First-principles data

Formula, Space group, Case, Theory, C self-force constant along the softest principal axis [eV/Å²], on-site IFC of C (intermediate axis) [eV/Å²], Maximum principal value of the onsite force-constant tensor Φii of the carbon atom [eV/Å²]
bixbyite In2O3, Ia-3, "interstitial C, charge +4", PBEsol, 20.3, 69.3, 72.8
β-gallium(III) oxide, "C2/m, no. 12", "interstitial C atom (C_i), defect charge of +4", r2SCAN, 20.8, 57.6, 80.9